Calculated properties

[optB88-vdW] orthorhombic CoMnSi: mean density of states in a window of roughly ±0.4 eV centred on EF = 0.731 states/eV per atom, spin polarization near EF = -19.31 %, maximum local spin moment = 2.781 Bohr magnetons [lab value: ordered moment 2.6 μB (TiNiSi type, for Mn)]
[PBEsol] Al3CNP2Si (Pm, No. 6), Pm ordering, 46% unlike pairs: mean density of states in a window of roughly ±0.4 eV centred on EF = 0.072 states/eV per atom, relative energy vs. the Pm ordering with 62% heteroatomic pairs = 88.81 meV atom⁻¹
[r2SCAN+rVV10] Ta2Sn3S10 (P-3m1), on the lattice of Ta2Sn3Se10: mean density of states in a window of roughly ±0.4 eV centred on EF = 0.319 states/eV per atom
[LDA] Ni12Si7Zr2 (P-3, No. 147), -3.6% equibiaxial strain in (11-20): mean density of states in a window of roughly ±0.4 eV centred on EF = 0.496 states/eV per atom
[HSE06] Co2Fe3Ni6Pd (Pmm2, No. 25): mean density of states in a window of roughly ±0.4 eV centred on EF = 0.264 states/eV per atom, spin polarization near EF = -14.16 %, maximum local spin moment = 3.521 Bohr magnetons
[r2SCAN] Ge2Pd7Si2 (P3m1, No. 156): mean density of states in a window of roughly ±0.4 eV centred on EF = 0.307 states/eV per atom
[r2SCAN] MoNbPt2Si6W (P1, No. 1), P1 ordering, 100% unlike pairs (remark: doubtful: the average over energy may be far from the value at the Fermi level itself, and can even change the other way): mean density of states in a window of roughly ±0.4 eV centred on EF = 0.437 states/eV per atom
[r2SCAN+rVV10] Ni4AgSe8 (F-43m): mean density of states in a window of roughly ±0.4 eV centred on EF = 0.538 states/eV per atom
[r2SCAN] CGe2Sn3 (P-4m2, No. 115), +0.75% uniaxial strain parallel to [001]: mean density of states in a window of roughly ±0.4 eV centred on EF = 0.125 states/eV per atom, strain energy = 0.313 meV atom⁻¹, uniaxial stress (+ tensile, − compressive) = 0.588 GPa
[HISS] Mo3Se6TaTe2 (Cm, No. 8): mean density of states in a window of roughly ±0.4 eV centred on EF = 0.277 states/eV per atom
[AM05] CoCuSnTe4 (Imma, No. 74): mean density of states in a window of roughly ±0.4 eV centred on EF = 0.535 states/eV per atom
[HSE06] Co3FeNi3 (P63/m, No. 176), -3.6% equibiaxial strain in (0001): mean density of states in a window of roughly ±0.4 eV centred on EF = 0.294 states/eV per atom, spin polarization near EF = -31.61 %, maximum local spin moment = 3.174 Bohr magnetons
[r2SCAN+SOC] IrMn (P4/mmm): mean density of states in a window of roughly ±0.4 eV centred on EF = 0.962 states/eV per atom, maximum local spin moment = 3.017 Bohr magnetons, maximum magnitude of the site-projected orbital moment = 0.077 Bohr magnetons
[r2SCAN] ordered Be2Hf0.25Ti0.75 (Fmmm, No. 69), at the lattice parameters of Be8HfZr3: mean density of states in a window of roughly ±0.4 eV centred on EF = 0.655 states/eV per atom
[r2SCAN] Bi6LaY5 (C2/m, No. 12): mean density of states in a window of roughly ±0.4 eV centred on EF = 0.123 states/eV per atom
[HSE12s] AlAu2Fe4Hf4In3Rh2 (Fmm2, No. 42): mean density of states in a window of roughly ±0.4 eV centred on EF = 0.198 states/eV per atom, spin polarization near EF = 51.02 %, maximum local spin moment = 2.984 Bohr magnetons
[HSEsol] Al2Fe9Ga (C2/m, No. 12), Immm configuration (remark: doubtful: the cells may be in different spin or electronic states, so their differences needn't come from the stated change): mean density of states in a window of roughly ±0.4 eV centred on EF = 0.402 states/eV per atom, spin polarization near EF = -43.62 %, maximum local spin moment = 2.927 Bohr magnetons
[r2SCAN] MoP (P63/mmc, No. 194): mean density of states in a window of roughly ±0.4 eV centred on EF = 0.410 states/eV per atom, Voigt–Reuss–Hill shear modulus = 153.6 GPa, VRH Young's modulus = 375.9 GPa, isotropic Poisson ratio (VRH) = 0.223, longitudinal wave speed cL in a polycrystal = 7.687 km s⁻¹, polycrystalline transverse sound velocity = 4.589 km s⁻¹
[r2SCAN+rVV10] Ni9Sb2Zn (I4/mmm, No. 139), I4/mmm ordering, 56% unlike pairs: mean density of states in a window of roughly ±0.4 eV centred on EF = 0.775 states/eV per atom
[r2SCAN+D3(BJ)] NbMo3Se6Te2 (P3m1): mean density of states in a window of roughly ±0.4 eV centred on EF = 0.263 states/eV per atom
[r2SCAN] IrPt2Ru3Sn3Ti3 (Imm2, No. 44) (remark: doubtful: the average over energy may be far from the value at the Fermi level itself, and can even change the other way): mean density of states in a window of roughly ±0.4 eV centred on EF = 0.319 states/eV per atom
[HSE06] Ge4Pt2Ta3Zr (P1, No. 1), P1 ordering, 44% unlike pairs: mean density of states in a window of roughly ±0.4 eV centred on EF = 0.284 states/eV per atom
[LDA] CoNi6PtSi8 (Pm, No. 6), -3% equibiaxial strain in (001): mean density of states in a window of roughly ±0.4 eV centred on EF = 0.271 states/eV per atom
[PBEsol] AgAu5In4Sb4 (P-1, No. 2): mean density of states in a window of roughly ±0.4 eV centred on EF = 0.380 states/eV per atom